- AgAu2 (Immm), (010) surface, 10.2 Å film: MACE-MPA-0 (machine-learned potential) surface energy per unit area 0.84 J/m^2
- Fe2P-type Pt2Ge(10-10) surface, 5.9 Å thick layer: MACE-MPA-0 (machine-learned potential) surface energy per unit area 1.28 J/m^2
- AuIn2(100) surface (P4/nmm, no. 129), 8.9 Å thick layer: PBE surface energy per unit area 0.45 J/m^2
- MgCuAl2 (Cmcm), (001) surface, 7.1 Å film: PBEsol surface energy per unit area 1.58 J/m^2
- Nb3VC2(11-20) surface (P3m1, no. 156), 9.3 Å thick layer: PET-OMAD-S (machine-learned potential) surface energy per unit area 3.05 J/m^2
- SnGe2SeTe2(11-20) surface (P3m1, no. 156), 6.3 Å thick layer: LDA surface energy per unit area 0.48 J/m^2
- low quartz (SiO2), (0001) facet, 16.4 Å thick layer: PBEsol surface energy per unit area 2.38 J/m^2 [measured: SiO2 (quartz, P3121): mean surface energy = 0.78 J/m² (powder)]
- ordered GeS0.5Te0.5(010) surface (Cm, no. 8), 6.0 Å thick layer: PBE surface energy per unit area 0.29 J/m^2